First-principles data

a single water molecule incorporated molecularly or as two hydroxyl groups in amorphous indium gallium zinc oxide (In:Ga:Zn = 4:1:1) was studied in HISS (remark: a learned potential made the glass; not checked against measurements, and a related check on crystals missed), where its standard deviation over sites beside voids of the energy as two hydroxyls less that as the whole molecule equals 0.49 eV. N on O's site next to N on O's site in monoclinic HfO2 [P21/c] (charge +3, spin 1/2, on the O site with 3 Hf at a mean 2.08 Å and the O site with 3 Hf at a mean 2.08 Å, about C1 symmetry, nucleus: O with 4 Hf at 2.14 to 2.26 Å, 2.98 Å from the atom with the most spin) was studied in HSE06, where its principal component of A(¹⁷O) with the smallest absolute value equals -0.67 MHz, its ¹⁷O principal hyperfine coupling constant (middle by magnitude) equals -0.70 MHz, its oxygen-17 hyperfine interaction tensor eigenvalue farthest from zero equals -7.09 MHz and its A_iso^core(¹⁷O) equals 1.59 MHz. The etch step *MoOF3 + *F → MoOF4(g) (the Mo is an adatom, and takes F from the terrace) on F-covered Mo(110) (8.0 F atoms per nm² on the terrace) (cell area 1.12 nm²) was studied in transition-state theory on RPBE//r²SCAN+rVV10 (remark: not checked against measurements; a higher saddle may lie on the way; the products lie above the transition state; the reference surface isn't in its lowest form), where its log10 of the rate coefficient for barrier crossing in s⁻¹ at 25 °C equals -4.8, its log10 of the rate coefficient for barrier crossing in s⁻¹ at 250 °C equals 2.5 and its log10 of the rate coefficient for barrier crossing in s⁻¹ at 600 °C equals 6.4. Within r²SCAN+rVV10, single Al atom on freestanding 1T-HfS2 monolayer with two S vacancies at nearest sites on opposite faces (where the adatom comes to rest) (remark: this method missed its lab check) is found to have a distance from the sheet's mid-plane of 1.77 Å.